First-principles data

r2SCAN gives the (110) facet of Al2CuMn [P4/mmm] (4.0 Å thick film) (remark: doubtful: it includes the strain energy of another functional's geometry) a γ_surf of 1.45 J/m².
PBEsol gives the (100) facet of AlGaLa2O6 [I4/m] (8.1 Å thick film) a γ_surf of 1.22 J/m².
WC predicts that the (001) facet of rutile O2V (7.0 Å thick film) has a γ_surf of 1.59 J/m².
rev-vdW-DF2 gives the (11-20) facet of IrRu [R-3m] (5.4 Å thick film) (remark: doubtful: it includes the strain energy of another functional's geometry) a γ_surf of 3.45 J/m².
PET-OMat-S (machine-learned potential) predicts that the (11-20) surface of Ni2Cu [P-3m1] (3.8 Å film) has a γ_surf of 2.22 J/m².
PBEsol predicts that the (0001) facet of MoW3 [R-3m] (4.6 Å thick film) (remark: doubtful: it includes the strain energy of another functional's geometry) has a γ_surf of 3.68 J/m².
PBE predicts that the (110) facet of Ge2N2O [Imm2] (5.9 Å thick film) has a γ_surf of 1.46 J/m².
PET-MAD-S 1.6 (machine-learned potential) gives the (100) facet of N5NbTi2Zr2 [C2/m] (9.1 Å thick film) a γ_surf of 2.79 J/m².